Within rev-vdW-DF2//r2SCAN+rVV10, the Al(110) surface carrying 26.7 adsorbed hydrogen atoms per nm², with no termination before adsorption (0.90 nm² cell) (remark: a rebuilt layer, which a real surface needn't reach; r2SCAN+rVV10 missed its lab check on level shifts) is found to have an electron work function of 3.56 eV and a work function change relative to the unmodified surface of -0.69 eV.
An O atom (bonded to 1 In and 2 Ga; 3.17 Å from the defect) at an O vacancy holding one H (charge -1; as H on metal; the missing O was bonded to 2 In and 1 Ga; nearest metals In at 1.8 Å, Ga at 2.1 Å, In at 2.4 Å, In at 3.5 Å and Ga at 3.5 Å) in amorphous InGaZnO4 (cooled at 270 K/ps) was studied in LAK on r2SCAN geometries (remark: such values missed their lab check; a learned potential made the glass; it may ionize in a larger cell; metals trap two of the electrons, and in HSE06 such forms are almost never as stable as charge +1), where its electric quadrupole coupling constant C_Q of the O-17 nucleus equals 4.81 MHz.
Within r2SCAN ΔSCF, the Ge_Si–N_Si pair in diamond cubic silicon (space group No. 227) (charge -1, atom: N with 3 Si at 1.83 Å, part of the defect) (remark: such values missed their lab check; one k-point can split like atoms by about 0.3 eV) is found to have a N 1s core-level binding energy shift relative to substitutional N on the Si site in charge state -1 of 0.00 eV, an initial-state term of ΔE_B(N 1s) (reference: N on the Si site, defect charge -1) of 0.00 eV and a final-state contribution to the N 1s core-level shift relative to N on the Si site in charge state -1 of 0.00 eV.
An O atom (neighbours Ga at 1.80 Å (which has 4 O), Zn at 1.96 Å (4 O), In at 2.16 Å (5 O); 2.72 Å from the defect) at interstitial H (charge -1; as H on metal; nearest metals Zn at 1.6 Å, Zn at 1.9 Å, Zn at 2.6 Å, Zn at 2.8 Å and Zn at 2.9 Å) in amorphous In-Ga-Zn oxide (In:Ga:Zn = 1:1:4) was studied in HSE06 ΔSCF on r2SCAN geometries (remark: not checked against measurements; a learned potential made the glass; usually not the lowest form at this charge; includes a lasting rearrangement of the glass; without the cell's charged background, about 0.2 eV higher per unit of positive charge), where its oxygen 1s core-level binding energy minus its mean value in the film without defects equals -0.16 eV.
Within harmonic transition-state theory on optB88-vdW//rev-vdW-DF2, the reaction NH3* + O* → NH2* + OH* on Al/Ni-terminated NiAl(110) (remark: the same calculation in rev-vdW-DF2 missed its lab check on barriers) is found to have a 200 °C forward rate constant per site at unit coverages, log10(k/s⁻¹) of 4.0, a 300 °C forward rate constant per site at unit coverages, log10(k/s⁻¹) of 5.4, a 400 °C forward rate constant per site at unit coverages, log10(k/s⁻¹) of 6.4 and a base-10 logarithm of the per-site reverse rate constant in s⁻¹ at 300 °C and unit coverages of 9.9.
one Mo atom in Pt(111) (substitutional site, top surface layer) was studied in r2SCAN+rVV10 on rescaled rev-vdW-DF2 geometries (remark: the same calculation in rev-vdW-DF2 missed its lab check on pure metals), where its substitutional energy of Mo at the Pt site (μ_Mo and μ_Pt from the pure solids) equals -0.84 eV and its segregation energy E_seg with respect to the same type of site at a depth of 4.6 Å (negative if this site is favoured) equals 1.05 eV.
A surface Hf atom (bonded to 6 O, and to Cl of the adsorbate; 1.4 Å below the adsorbate-free surface's top heavy atom) beside intact adsorbed TaCl5 on amorphous HfO2 with 6.7 OH per nm² (coverage 0.84 per nm²) was studied in r2SCAN ΔSCF on r2SCAN+rVV10 geometries (remark: its lab check passed, but had no case like this; one small patch, and a learned potential made the glass; its calibration, in a metal, may not carry over; a bond of the surface opens; less sure for a transition metal in a compound), where its Hf 4f7/2 core-level binding energy (CLBE, from the surface's pre-adsorption vacuum level, aligned to one measured peak) equals 21.28 eV.
Within transition-state theory on r2SCAN+rVV10, the reaction O-H* + SiH2Cl2 → O-SiH2Cl* + HCl (first ligand exchange) on hydroxylated α-Al₂O₃(0001) with 15.3 bridging OH/nm² (1.37 nm² cell) (remark: this method missed its lab check on barriers; the products lie above the transition state) is found to have a base-10 logarithm of the per-site rate (s⁻¹, per free site) of barrier crossing from the gas at 1 Torr and 100 °C of 4.6, a base-10 logarithm of the per-site rate (s⁻¹, per free site) of barrier crossing from the gas at 1 Torr and 200 °C of 3.7, a base-10 logarithm of the per-site rate (s⁻¹, per free site) of barrier crossing from the gas at 1 Torr and 300 °C of 3.1, a base-10 logarithm of the per-site rate (s⁻¹, per free site) of barrier crossing from the gas at 1 Torr and 400 °C of 2.7, a base-10 logarithm of the rate constant (s⁻¹) at 100 °C, with the adsorbed state as the initial state of 9.6 and a base-10 logarithm of the rate constant (s⁻¹) at 200 °C, with the adsorbed state as the initial state of 10.1.
Within scalar-relativistic PBE0, the isolated neutral Ga–Ga diatomic system (lowest electronic state found, relative to the separate atoms) (remark: not checked against measurements) is found to have a potential energy of interaction with the atoms 1.2 Å apart of 39.66 eV, a potential energy of interaction with the atoms 1.3 Å apart of 25.26 eV, a potential energy of interaction with the atoms 1.4 Å apart of 16.10 eV, a potential energy of interaction with the atoms 1.5 Å apart of 10.10 eV, a potential energy of interaction with the atoms 1.6 Å apart of 6.119 eV and a potential energy of interaction with the atoms 1.8 Å apart of 1.651 eV.
the hcp Ru(0001) / about 10 Å of melt-quenched TiN / hcp Ru(0001) junction (mean of 3 small samples, listed from the bottom up, close-packed rows parallel) was studied in r2SCAN + Landauer transport (remark: this method missed its lab check on sharp joins of pure metals; a learned potential made the glass), where its RA equals 4.13 fΩ m².
Al–F bond scission in AlF* to give Al* and F* on Al-terminated Al₃Ta(110) was studied in r2SCAN+rVV10//rev-vdW-DF2 (remark: the same calculation in rev-vdW-DF2 missed its lab check), where its forward activation barrier from the adsorbed reactant equals 0.16 eV and its apparent activation energy relative to the gas-phase reactant equals -1.49 eV.
Within ωB97M-V//ωB97X-D3(BJ), the gas-phase ligand exchange Cu(iPr-amd) + AlH3 → CuH + AlH2(iPr-amd) (iPr-amd: N,N'-diisopropylacetamidinate) (remark: not checked against measurements) is found to have a ΔH_rxn at 298 K of -150.1 kJ mol⁻¹, a Gibbs free energy of the products relative to the reactants at 100 °C and 1 bar of -145.9 kJ mol⁻¹, a Gibbs free energy of the products relative to the reactants at 200 °C and 1 bar of -144.9 kJ mol⁻¹, a Gibbs free energy of the products relative to the reactants at 300 °C and 1 bar of -143.9 kJ mol⁻¹ and a Gibbs free energy of the products relative to the reactants at 400 °C and 1 bar of -143.0 kJ mol⁻¹.
Within r2SCAN, oxygen vacancy (V_O) in amorphous indium gallium oxide with In:Ga = 2:1 (180-atom sample no. 2) (remark: a learned potential made the glass; not checked against measurements) is found to have a site-averaged energy over all O sites above the lowest-energy form found, q = +2, locally relaxed of 1.37 eV and a standard deviation of the energy over all O sites at charge +2, each only locally relaxed of 0.66 eV.
Within rev-vdW-DF2, an adlayer of CO on Si-terminated tetragonal MoSi2(112) (1.24 nm² cell) (remark: not checked against measurements; the surface itself rearranges; lies above a mixture of thinner and denser layers in rev-vdW-DF2) is found to have an average E_ads at 3.2 adsorbates/nm², negative for exothermic adsorption of -0.64 eV and an average E_ads at 4.8 adsorbates/nm², negative for exothermic adsorption of -0.68 eV.
gas-phase negative ion formation via e⁻ + TiF₃Cl → TiF₃⁻ + Cl was studied in r2SCAN-D4//ωB97X-D3(BJ) (remark: not checked against measurements), where its thermochemical threshold at 0 K equals 3.52 eV.
The reaction Si2H6(g) + H* → SiH3* + SiH4(g) (exchange with a surface group; the molecule's Si atom gives one of its own H atoms to the leaving group, and takes the surface's) at a surface Si atom on H-covered Si(001)-2×1, with one P atom just under the site (2.36 nm² cell) was studied in HSE06-D3(BJ)//r2SCAN+rVV10 (remark: not checked against measurements; its electronic state is in doubt), where its pre-reaction adsorption energy, negative when bound equals -0.52 eV, its energy of the separated products relative to the separated reactants equals -0.37 eV, its energy of the adsorbed products relative to the separated reactants, before desorption equals -0.61 eV and its ΔE_des of the gaseous product equals 0.24 eV.